DFT results

Cl$_6$GaTa$_2$ [C2/m] (-1.5% biaxial strain in (001), no Poisson relaxation) was studied in r2SCAN+rVV10, where its density of states within about 0.2 eV of the Fermi level equals 0.123 states/eV per atom, its energy relative to the unstrained cell equals 3.441 meV/atom and its mean in-plane stress, positive in tension equals -1.362 GPa.